Computed values

Formula & Space group & Method & Result \\
\hline
Ag$_{8}$Ge & I4/mmm, No. 139 & r2SCAN & unscreened plasma frequency 5.89 eV; Fermi-surface rms average of v$_{F}$ 9.49 ×10⁵ m/s; ρ$_{0}$ × λ 14.0 ×10⁻¹⁶ Ω m²; ħω_p,min 5.69 eV; largest intraband plasma frequency 6.29 eV; ρλ along the most favorable axis 12.1 ×10⁻¹⁶ Ω m² \\
CrPt$_{8}$ & I4/mmm, No. 139 & r2SCAN & Pt–Pt nearest-neighbor distance 2.71 Å; shortest Cr–Pt bond length 2.74 Å \\
CaPdSi & Pnma, No. 62 & r2SCAN & reflectance at 450 nm 39 %; reflectance at 550 nm 38 %; reflectance at 633 nm 59 %; reflectance at 650 nm 60 % \\
SrCaZn$_{2}$F$_{8}$ & I$\bar{4}$, No. 82 & r2SCAN & C$_{16}$ 13.6 GPa \\
Sc3MgIn & Cmcm & r2SCAN & shortest Sc–In bond length 3.07 Å; shortest Sc–Mg bond length 3.08 Å \\
LaAu$_{2}$In$_{4}$ & Pnma, No. 62 & r2SCAN & n(La 5d) per atom summed over filled states 2.3; band center ε_5d − E$_{F}$ of occupied La states -2.61 eV; n(La 4f) per atom summed over filled states 0.2; band center ε_4f − E$_{F}$ of occupied La states -1.49 eV; n(Au 5d) per atom summed over filled states 9.5; band center ε_5d − E$_{F}$ of occupied Au states -5.23 eV \\
Dy$_{3}$S$_{4}$ & I$\bar{4}$3d, No. 220 & r2SCAN & n(Dy 5d) per atom summed over filled states 2.0; n(S 3p) per atom summed over filled states 4.7; band center ε_3p − E$_{F}$ of occupied S states -5.25 eV \\
orthorhombic HgO & - & r2SCAN+rVV10 & n-type DOS effective mass 2.6 m0; effective conduction band density of states (300 K) 1.1e+20 cm^-3; gap to the next-higher conduction band 1.38 eV; m$_{h}$ 1.3 m0; density-of-states mass m$_{d}$* for holes 5.0 m0; effective density of states in the valence band at 300 K 2.8e+20 cm^-3 \\
Rb$_{2}$SbBrCl$_{6}$ & P$\bar{1}$, No. 2 & r2SCAN+rVV10 shifted to the HSE06 gap & calculated absorption onset relative to the band gap 0.19 eV; direct-transition absorption onset at α = 10 × 10⁴ cm⁻¹ 1.76 eV; limiting efficiency of a 0.5-micrometre-thick solar cell based on the direct absorption spectrum 21.9 % \\
BaBi$_{2}$F$_{12}$ & P1, No. 1 & r2SCAN+rVV10 & ratio of bulk modulus to shear modulus 2.94; P-wave velocity V$_{P}$ 2.39 km s⁻¹; transverse acoustic velocity 1.16 km s⁻¹; mean sound speed 1.30 km s⁻¹; Debye temperature θ$_{D}$ 156 K; κ$_{L}$,min 0.42 W m⁻¹ K⁻¹ \\
Ag$_{8}$Al$_{3}$ & C2/m, No. 12 & r2SCAN & density of states at the Fermi energy 0.27 per eV per atom \\
Rb2LaCeS4 & P2/m, No. 10 & r2SCAN+rVV10 & n-type DOS effective mass 1.9 m0; effective conduction band density of states (300 K) 6.6e+19 cm^-3; gap to the next-higher conduction band in the same spin channel 0.02 eV; spin splitting between the conduction band edges 0.07 eV; density-of-states mass m$_{d}$* for holes 15 m0; effective density of states in the valence band at 300 K 1.5e+21 cm^-3 \\